- a shorted capacitor of wurtzite Al0.67Sc0.33N (0001) between Mo(110) electrodes, 8 cation planes thick, ordered alloy with zigzag chains of the rarer cation, bcc Mo strained to fit the film, abrupt single-domain model, polarized from bottom to top, with one N vacancy in the layer of cation plane 6 from the bottom, one per 83 Å², neutral cell: r²SCAN+rVV10 (remark: not checked against measurements) distance between the vacant site and its nearest Sc neighbour in the relaxed structure 2.09 Å, distance between the vacant site and its nearest N neighbour in the relaxed structure 2.95 Å, distance between the vacant site and its nearest Al neighbour in the relaxed structure 1.91 Å